Computed values

Formula & Space group & Functional & Reflectivity for light of wavelength 450 nm [%] & Reflectivity for light of wavelength 550 nm [%] & Reflectivity for light of wavelength 633 nm [%] & Reflectivity for light of wavelength 650 nm [%] \\
\hline
ZnIr$_7$ & Fm-3m & DFT-r2SCAN & 73 & 74 & 75 & 76 \\
ZnRh$_5$Y$_6$ & Immm & DFT-r2SCAN & 38 & 39 & 56 & 59 \\
CaAuZn11 & C2/m & DFT-r2SCAN & 71 & 71 & 72 & 72 \\
RhNbGe & Pnma & DFT-r2SCAN & 52 & 55 & 58 & 58 \\
Al$_2$Pt$_2$Sr & P4/nmm & DFT-r2SCAN & 59 & 66 & 69 & 69 \\
Ga$_3$Rh$_4$Hf & P4/mmm & DFT-r2SCAN & 51 & 47 & 45 & 46 \\
ZnNbHf & Amm2 & DFT-r2SCAN & 55 & 53 & 54 & 54 \\
MoTiC$_2$ & R-3m & DFT-r2SCAN & 48 & 41 & 47 & 49 \\
Sn$_3$InBa$_2$ & Fmmm & DFT-r2SCAN & 43 & 46 & 47 & 47 \\
Nb6Ir7Al16 & Fm-3m & DFT-r2SCAN & 51 & 56 & 52 & 52 \\
FeSr$_3$Ge$_2$O$_9$ & P-3m1 & r2SCAN+U & 15 & 10 & 8 & 8 \\
CaCu2GeSi & I4mm & DFT-r2SCAN & 40 & 34 & 39 & 40 \\